hydroxylated wurtzite ZnO(0001) (5.6 bridging OH/nm²), surface Zn atom (bonded to 4 O, and to I of the adsorbate; 1.1 Å below the adsorbate-free surface's top heavy atom) beside the adsorbed product of the step O-H* + SnI4 → O-SnI3* + HI, surface coverage 0.92 nm⁻² by r²SCAN ΔSCF on r²SCAN+rVV10 geometries (remark: its lab check passed, but had no case like this; the slab has an unscreened polarization field; the slab's own field lowers the top's lines by roughly 0.2 eV against the substrate's; its calibration, in a metal, may not carry over; the product may have lower forms) → Zn 2p3/2 BE (vs. E_vac of the adsorbate-free surface, one-point calibration to experiment) 1024.48 eV
bare zinc-blende ZnS(110), surface Zn atom (bonded to 3 S, and to S of the adsorbate; 0.2 Å below the adsorbate-free surface's top heavy atom) beside intact adsorbed EtSH, surface coverage 0.82 nm⁻² by r²SCAN ΔSCF on r²SCAN+rVV10 geometries (remark: its lab check passed, but had no case like this; its calibration, in a metal, may not carry over) → Zn 2p3/2 BE (vs. E_vac of the adsorbate-free surface, one-point calibration to experiment) 1027.20 eV